| Crystal | Space group | Case | Method | Remark | Result |
|---|---|---|---|---|---|
| Fe2ZnAl3 | Amm2, #38 | spin-restricted | r²SCAN | - | volume 12.5 Å³ per atom |
| Li2La2Y4Ga | I4/mmm, #139 | - | r²SCAN | the magnetic order is undecided | net moment 0.00 μB per atom |